Computed values

At the ωB97M-V/SMD//B3LYP-D4 level, the aqueous cleavage of the Ge-H bond of Ge(GeH3)(SiH3)2-H (a cluster model of SiGe) by water (3 further explicit waters, in pure water, direct path with no adduct) (remark: this method missed its lab check) shows an electronic energy ΔE of the prereaction complex referenced to the free reactants of -23.5 kJ/mol, an electronic energy of the transition state relative to the separated reactants (Ge-O forms, Ge-H breaks and H transfer) of 162.4 kJ/mol and a ΔE_el(separated reactants → product complex) of 9.2 kJ/mol. At the ωB97M-V/SMD//B3LYP-D4 level, the aqueous cleavage of the Si-N bond of Si(NH2)3-NH2 (a cluster model of silicon nitride) by F⁻ (4 further explicit waters, etchant at 1 mol/L, associative path) (remark: this method missed its lab check) shows an electronic energy ΔE of the prereaction complex referenced to the free reactants of -44.9 kJ/mol, an electronic energy of the first transition state (Si-F bond formation) relative to the separated reactants of -13.7 kJ/mol, an electronic energy of formation of the first intermediate (adduct) from the isolated reactants of -29.3 kJ/mol, a TS2 electronic energy (H transfer, vs. free reactants) of -18.1 kJ/mol, a ΔE_elec of INT2 (adduct) vs. separated reactants of -43.8 kJ/mol and an E_el(INT3, adduct) − E_el(separated reactants) of -43.8 kJ/mol. According to ωB97M-V/SMD//B3LYP-D4, the aqueous-phase reaction of HF plus H₃O⁺ with the zirconium silicate model cluster ZrF₃–OSi(OH)₃ that breaks the Zr–O bond (3 further explicit waters, etchant at 1 mol/L, its parts already together, a path on which the metal first binds the new group) (remark: this method missed its lab check; includes the metal's uptake of water; the metal may hold too few waters; forms with a further bridge, which can be much lower, were left out) has an electronic energy ΔE of the prereaction complex referenced to the free reactants of -126.5 kJ/mol, an electronic energy of the first transition state (Zr-F bond formation) relative to the separated reactants of -103.2 kJ/mol, a first-intermediate electronic energy (after the metal binds a new group other than water, before bond cleavage) referenced to the reactants at infinite separation of -107.5 kJ/mol, a TS2 electronic energy (H transfer, vs. free reactants) of -106.9 kJ/mol, an E_el(INT2) − E_el(separated reactants) with the bond intact and a new non-H2O ligand on the metal of -148.4 kJ/mol and an electronic energy of the third saddle point (H transfer) relative to the separated-reactant limit of -129.2 kJ/mol. At the ωB97M-V/SMD//B3LYP-D4 level, the Ta-O bond-breaking step in wet etching of Ta₂O₅ (modeled by the TaO(OH)₂-OTaO(OH)₂ cluster) by liquid water (2 further explicit waters, in pure water, hydrolysis) (remark: this method missed its lab check; includes the metal's uptake of water; the metal may hold too few waters; forms with a further bridge, which can be much lower, were left out) shows an electronic energy ΔE of the prereaction complex referenced to the free reactants of -132.5 kJ/mol, a ZPE-uncorrected electronic energy of the Ta–O scission saddle point relative to the separated-reactant limit of -75.0 kJ/mol and a ΔE_el(separated reactants → product complex) of -77.8 kJ/mol. At the ωB97M-V/SMD//B3LYP-D4 level, the breaking of the Si–N bond by two molecules of aqueous HF in a Si(OH)₃-NHSi(OH)₃ cluster representing silicon nitride (3 further explicit waters, etchant at 1 mol/L, its parts already together, associative path) (remark: this method missed its lab check) shows an electronic energy ΔE of the prereaction complex referenced to the free reactants of -55.2 kJ/mol, a relative electronic energy of TS1 (Si–F formation and 2 H transfers, separated reactants taken as zero) of -38.5 kJ/mol, an electronic energy of INT (adduct) relative to infinitely separated reactants of -96.4 kJ/mol, a second-step (Si–N bond scission) transition-state electronic energy relative to the reactants at infinite separation of -82.7 kJ/mol and a ΔE_el(separated reactants → product complex) of -130.9 kJ/mol. At the ωB97M-V/SMD//B3LYP-D4 level, the aqueous cleavage of the Si-O bond of SiF3-OAl(OH)2(H2O) (a cluster model of a silicate of Al) by acid hydrolysis with H3O⁺ (3 further explicit waters, etchant at 1 mol/L, associative path) (remark: this method missed its lab check; includes the metal's uptake of water; the metal may hold too few waters; forms with a further bridge, which can be much lower, were left out) shows an electronic energy ΔE of the prereaction complex referenced to the free reactants of -106.9 kJ/mol, an E_elec rel. to isolated reactants (TS1, Si-O formation/H transfer) of -89.2 kJ/mol, an electronic energy of formation of the first intermediate (adduct) from the isolated reactants of -120.4 kJ/mol, an electronic energy of the transition state involving 2 hydrogen transfers (TS2) referenced to the infinitely separated reactants of -77.7 kJ/mol, a ΔE_elec of INT2 (adduct) vs. separated reactants of -105.0 kJ/mol and a TS3 electronic energy referenced to the free reactants (Si-O bond-breaking and H-transfer step) of -60.3 kJ/mol. According to ωB97M-V/SMD//B3LYP-D4, Ge–Ge bond scission by NH₂O⁻ in water for the germanium model cluster Ge(GeH₃)₃–GeH₃ (3 further explicit waters, etchant at 1 mol/L, direct path with no adduct) (remark: this method missed its lab check) has an electronic energy ΔE of the prereaction complex referenced to the free reactants of -32.5 kJ/mol, a relative electronic energy of the bond-cleaved intermediate with a new group on the central atom (separated reactants as zero) of 28.4 kJ/mol, a TS2 electronic energy (H transfer, vs. free reactants) of 86.1 kJ/mol and a ΔE_el(separated reactants → product complex) of 6.4 kJ/mol. At the ωB97M-V/SMD//B3LYP-D4 level, the cleavage of the Zr–O bond by H₃PO₄ in water for the Zr(OH)₂F-OZr(OH)₃ cluster model of ZrO₂ (3 further explicit waters, etchant at 1 mol/L, a path on which the metal first binds the new group) (remark: this method missed its lab check; includes the metal's uptake of water; the metal may hold too few waters; forms with a further bridge, which can be much lower, were left out) shows an electronic energy ΔE of the prereaction complex referenced to the free reactants of -173.9 kJ/mol, an electronic energy of the first transition state (Zr-O bond formation) relative to the separated reactants of -173.5 kJ/mol, a first-intermediate electronic energy (after the metal binds a new group other than water, before bond cleavage) referenced to the reactants at infinite separation of -216.5 kJ/mol, a TS2 electronic energy (H transfer, vs. free reactants) of -196.3 kJ/mol, an E_el(INT2) − E_el(separated reactants) with the bond intact and a new non-H2O ligand on the metal of -220.5 kJ/mol and an electronic energy of TS3 (Zr-O bond cleavage) relative to the separated reactants of -170.1 kJ/mol. According to ωB97M-V/SMD//B3LYP-D4, the aqueous cleavage of the Zn-O bond of Zn(OH)(H2O)2-OSn(OH)3 (a cluster model of an oxide of In, Ga, Zn or Sn, such as IGZO or ITO) by HF with H3O⁺ (3 further explicit waters, etchant at 1 mol/L, its parts already together, a path on which the metal first binds the new group) (remark: this method missed its lab check; includes the metal's uptake of water; the metal may hold too few waters; forms with a further bridge, which can be much lower, were left out) has an electronic energy ΔE of the prereaction complex referenced to the free reactants of -240.6 kJ/mol, an electronic energy of the first transition state (Zn-F bond formation) relative to the separated reactants of -226.9 kJ/mol and a first-intermediate electronic energy (after the metal binds a new group other than water, before bond cleavage) referenced to the reactants at infinite separation of -245.1 kJ/mol. According to ωB97M-V/SMD//B3LYP-D4, the cleavage of the Hf–O bond by HF in water for the HfF₃-OHf(OH)₃ cluster model of HfO₂ (3 further explicit waters, etchant at 1 mol/L, a path on which the metal first binds the new group) (remark: this method missed its lab check; includes the metal's uptake of water; the metal may hold too few waters; forms with a further bridge, which can be much lower, were left out) has an electronic energy ΔE of the prereaction complex referenced to the free reactants of -179.5 kJ/mol, an E_elec rel. to isolated reactants (TS1, Hf-F formation/H transfer) of -150.0 kJ/mol, a ΔE_elec (separated reactants → INT, bond intact, new metal-bound group other than H2O) of -249.2 kJ/mol, a second-step (Hf–O bond scission) transition-state electronic energy relative to the reactants at infinite separation of -181.6 kJ/mol and a ΔE_el(separated reactants → product complex) of -202.0 kJ/mol. At the ωB97M-V/SMD//B3LYP-D4 level, acid hydrolysis of the Si–N bond in the silicon nitride cluster model Si(NH₂)₃-NH₂ by H₃O⁺ in aqueous solution (1 further explicit water, etchant at 1 mol/L, associative path) (remark: this method missed its lab check; with so few waters the separated reactants lie too high, so the etchant seems too reactive) shows an electronic energy ΔE of the prereaction complex referenced to the free reactants of -110.8 kJ/mol, an electronic energy of the first transition state (Si-O bond formation) relative to the separated reactants of -91.5 kJ/mol, an electronic energy of formation of the first intermediate (adduct) from the isolated reactants of -100.6 kJ/mol, an electronic energy of the transition state involving 2 hydrogen transfers (TS2) referenced to the infinitely separated reactants of -76.2 kJ/mol, a ΔE_elec of INT2 (adduct) vs. separated reactants of -185.2 kJ/mol and an electronic energy of TS3 (Si-N bond cleavage) relative to the separated reactants of -133.6 kJ/mol. According to ωB97M-V/SMD//B3LYP-D4, the cleavage of the Ga–N bond by HF in water for the Ga(OH)F(H₂O)-NHGa(OH)₂(H₂O) cluster model of GaN (3 further explicit waters, etchant at 1 mol/L, a path on which the metal first binds the new group) (remark: this method missed its lab check; includes the metal's uptake of water; the metal may hold too few waters; forms with a further bridge, which can be much lower, were left out) has an electronic energy ΔE of the prereaction complex referenced to the free reactants of -78.5 kJ/mol, an electronic energy of the first transition state (Ga-F bond formation) relative to the separated reactants of -78.4 kJ/mol, a ΔE_elec (separated reactants → INT, bond intact, new metal-bound group other than H2O) of -111.1 kJ/mol, a second-step (Ga–N bond scission) transition-state electronic energy relative to the reactants at infinite separation of -43.5 kJ/mol and a ΔE_el(separated reactants → product complex) of -106.9 kJ/mol. According to ωB97M-V/SMD//B3LYP-D4, the aqueous-phase hydrolysis of the In-O linkage by H₃O⁺ in the InCl₂(H₂O)-OIn(OH)₂(H₂O) cluster representing In₂O₃ (3 further explicit waters, etchant at 1 mol/L, hydrolysis) (remark: this method missed its lab check; includes the metal's uptake of water; the metal may hold too few waters; forms with a further bridge, which can be much lower, were left out) has an electronic energy ΔE of the prereaction complex referenced to the free reactants of -158.7 kJ/mol, a ZPE-uncorrected electronic energy of the In–O scission saddle point relative to the separated-reactant limit of -111.3 kJ/mol and a ΔE_el(separated reactants → product complex) of -132.2 kJ/mol. According to ωB97M-V/SMD//B3LYP-D4, the aqueous-phase hydrolysis of the Zr-O linkage by H₃O⁺ in the Zr(OH)₃-OZr(OH)₃ cluster representing ZrO₂ (no further explicit waters, etchant at 1 mol/L, hydrolysis) (remark: this method missed its lab check; includes the metal's uptake of water; the metal may hold too few waters; with so few waters the separated reactants lie too high, so the etchant seems too reactive; forms with a further bridge, which can be much lower, were left out) has an electronic energy ΔE of the prereaction complex referenced to the free reactants of -135.0 kJ/mol, a ZPE-uncorrected electronic energy of the Zr–O scission saddle point relative to the separated-reactant limit of -67.6 kJ/mol and a ΔE_el(separated reactants → product complex) of -72.2 kJ/mol. At the ωB97M-V/SMD//B3LYP-D4 level, the aqueous oxidation of the Si-Si bond of Si(OH)-Si at a corner of a ten-atom cage cut from silicon and capped with H, as on a (111) face (a cluster model of silicon) by H2SO5 (3 further explicit waters, etchant at 1 mol/L, its parts already together, multistep oxidation) (remark: this method missed its lab check) shows an electronic energy ΔE of the prereaction complex referenced to the free reactants of -43.4 kJ/mol, a relative electronic energy of TS1 (Si–O formation and 2 H transfers, separated reactants taken as zero) of 29.6 kJ/mol, an electronic energy of INT (adduct) relative to infinitely separated reactants of 27.5 kJ/mol, an electronic energy of the second transition state relative to the separated reactants (Si-O forms, Si-Si breaks, O-O breaks and 2 H transfers) of 44.1 kJ/mol and a ΔE_el(separated reactants → product complex) of -556.1 kJ/mol.